Calculated properties

We ran harmonic transition-state theory on optB88-vdW//rev-vdW-DF2 on the formation of CH3C(O)CHC(CH2)O* and H* from acac* on the Ir(100) slab (acac: acetylacetonate) (remark: the same calculation in rev-vdW-DF2 missed its lab check on barriers) and found that its log10 of the forward rate coefficient in s⁻¹ at 200 °C is 6.8, its log10 of the forward rate coefficient in s⁻¹ at 300 °C is 7.7, its log10 of the forward rate coefficient in s⁻¹ at 400 °C is 8.4 and its 300 °C reverse rate constant per site at unit coverages, log10(k/s⁻¹) is 3.6.
We ran harmonic transition-state theory on RPBE//rev-vdW-DF2 on the reaction Rh(acac)(cod)* → Rh(acac)* + cod* on Rh(111) precovered with 7.6 O per nm² (1.57 nm² cell, acac: acetylacetonate, cod: 1,5-cyclooctadiene) (remark: the layer rearranges into a higher form than its reference, and a lower one may exist; the layer has a lower arrangement that the search missed; the search may have missed a lower arrangement of the layer; only an estimate, as no saddle converged; may be too fast, as any rise to the separated fragments isn't counted; the reactant is unbound in this method, so this means little) and found that its log10 of the forward rate coefficient in s⁻¹ at 200 °C is 2.5, its log10 of the forward rate coefficient in s⁻¹ at 300 °C is 4.5 and its log10 of the forward rate coefficient in s⁻¹ at 400 °C is 5.9.
We ran harmonic transition-state theory on RPBE//rev-vdW-DF2 on the reaction Ru(CH2CHCHCH2)(PhEt)* → Ru(cyclo[C(CHCH3)CHCHCHCHCH])(CH2CHCHCH2)* + H* on Ru(0001) precovered with 7.5 NH per nm² (1.59 nm² cell, PhEt: ethylbenzene) (remark: an adsorbate's ring lies on the surface, and has nearly left its metal; the layer has a lower arrangement that the search missed; may be too fast, as any rise to the separated fragments isn't counted; the reactant is unbound in this method, so this means little) and found that its log10 of the forward rate coefficient in s⁻¹ at 200 °C is 5.3, its log10 of the forward rate coefficient in s⁻¹ at 300 °C is 6.6 and its log10 of the forward rate coefficient in s⁻¹ at 400 °C is 7.5.
We ran harmonic transition-state theory on RPBE//rev-vdW-DF2 on H2O2* → OOH* + H* on Mo(110) precovered with 8.9 Cl/nm² (cell cross-section 1.12 nm^2) (remark: an adsorbed state may be short-lived; only a state on top of the layer, and a chemisorbed one may have been missed; only an estimate, as no saddle converged; may be too fast, as any rise to the separated fragments isn't counted; a reactant or product has no intact minimum; the reactant is unbound in this method, so this means little) and found that its log10 of the forward rate coefficient in s⁻¹ at 200 °C is -4.3, its log10 of the forward rate coefficient in s⁻¹ at 300 °C is -1.6 and its log10 of the forward rate coefficient in s⁻¹ at 400 °C is 0.3.